| Crystal | Symmetry | Theory | Result |
|---|---|---|---|
| AgBSe2 | C2/c | r²SCAN+rVV10 | elastic tensor component C44 13.4 GPa; elastic tensor component C55 32.5 GPa; elastic tensor component C66 17.1 GPa; elastic tensor component C15 -19.5 GPa; elastic tensor component C25 -9.9 GPa; elastic tensor component C35 -30.7 GPa |
| half-Heusler CoNbSb | - | r2SCAN meta-GGA | elastic tensor component C11 272 GPa; elastic tensor component C12 116 GPa; elastic tensor component C44 47.4 GPa |
| Al4Cr | I4/m | r2SCAN meta-GGA | elastic tensor component C11 136 GPa; elastic tensor component C12 88.0 GPa; elastic tensor component C13 58.2 GPa; elastic tensor component C33 151 GPa; elastic tensor component C44 61.8 GPa; elastic tensor component C66 72.4 GPa |
| Pd3Te8 | R-3 | r²SCAN+rVV10 | elastic tensor component C11 103 GPa; elastic tensor component C12 46.9 GPa; elastic tensor component C13 53.2 GPa; elastic tensor component C33 126 GPa; elastic tensor component C44 34.7 GPa; elastic tensor component C14 -0.1 GPa |
| Y3Se4 | C2/m | r²SCAN+rVV10 | elastic tensor component C44 31.3 GPa; elastic tensor component C55 36.3 GPa; elastic tensor component C66 48.1 GPa; elastic tensor component C15 3.5 GPa; elastic tensor component C25 -7.5 GPa; elastic tensor component C35 23.8 GPa |
| InGeTaO6 | P-31c | r2SCAN meta-GGA | elastic tensor component C11 358 GPa; elastic tensor component C12 164 GPa; elastic tensor component C13 119 GPa; elastic tensor component C33 226 GPa; elastic tensor component C44 78.7 GPa; elastic tensor component C15 7.5 GPa |
| TiNi6In | P4/mmm | r2SCAN meta-GGA | elastic tensor component C11 263 GPa; elastic tensor component C12 158 GPa; elastic tensor component C13 158 GPa; elastic tensor component C33 257 GPa; elastic tensor component C44 119 GPa; elastic tensor component C66 124 GPa |
| Cu2SiP2 | I-42d | r2SCAN meta-GGA | elastic tensor component C11 206 GPa; elastic tensor component C12 51.8 GPa; elastic tensor component C13 80.3 GPa; elastic tensor component C33 168 GPa; elastic tensor component C44 49.4 GPa; elastic tensor component C66 37.4 GPa |
| V2Hf2C3 | C2/m | r2SCAN meta-GGA | elastic tensor component C46 -17.8 GPa |
| SnMgTm | I4/mmm | r2SCAN meta-GGA | elastic tensor component C11 117 GPa; elastic tensor component C12 53.0 GPa; elastic tensor component C13 23.7 GPa; elastic tensor component C33 141 GPa; elastic tensor component C44 32.2 GPa; elastic tensor component C66 70.1 GPa |
| Mo5As4 | I4/m | r2SCAN meta-GGA | elastic tensor component C16 29.8 GPa |
| La3MgPt | C2/m | r2SCAN meta-GGA | elastic tensor component C44 13.6 GPa; elastic tensor component C55 18.5 GPa; elastic tensor component C66 1.6 GPa; elastic tensor component C15 -6.0 GPa; elastic tensor component C25 -1.8 GPa; elastic tensor component C35 0.4 GPa |